{"compound": "TlAcNb2O7", "space_group": "P4/mmm", "method": "r2SCAN", "DOS effective mass m_d* of the conduction band [m_e]": 1.6, "electron effective density of states (Nc) at 300 K [cm^-3]": 5.2e+19, "energy separation to the next conduction band [eV]": 0.02, "hole effective mass [m_e]": 2.1, "density-of-states mass m_d* for holes [m_e]": 4.9, "N_v at 300 K [cm^-3]": 2.7e+20}
{"compound": "AgNa₂F₄", "space_group": "P2₁/c, No. 14", "method": "r²SCAN shifted to the HSE06 gap", "index of refraction at 25° to the a-axis for a wavelength of 589 nm": 1.47, "real part of the refractive index for E ∥ b at 589 nm": 1.58, "refractive index at 589 nm at 50° to the c axis": 1.62}
{"compound": "Ga₂CaAs₂O₇", "space_group": "R32, No. 155", "method": "r2SCAN", "dE_g/dP [meV/GPa]": -2.7, "theoretical bandgap volume deformation potential α_V [eV]": 0.18, "theoretical logarithmic volume derivative of the minimum direct bandgap [eV]": -0.21, "bulk modulus (K) [GPa]": 67.8}
{"compound": "ScBaTlF₆", "space_group": "P312, No. 149", "method": "r²SCAN+SOC", "valence-band spin splitting [meV]": 3, "SOC-induced conduction-band spin splitting [meV]": 8, "conduction-band spin-splitting constant α [eV Å]": 0.11}
{"compound": "Zn₆AuAg", "space_group": "P6̄m2, No. 187", "method": "r2SCAN", "DOS at E_F with SOC [per eV per atom]": 0.21}
{"compound": "NaSbH₂Cl₈", "space_group": "C2/m, No. 12", "method": "HSE06", "theoretical smallest direct gap [eV]": 3.42, "theoretical E_g^SOC [eV]": 3.42, "theoretical minimum direct band gap with spin-orbit coupling [eV]": 3.42}
{"compound": "Hf₄SiAs", "space_group": "P4/mcc, No. 124", "method": "r2SCAN", "Re ε_r at 633 nm wavelength": 4.4, "optical dielectric constant (imaginary part, 633 nm)": 21}
{"compound": "Zn₃RuLa", "space_group": "P2₁/m, No. 11", "method": "r2SCAN", "density [g/cm^3]": 8.08}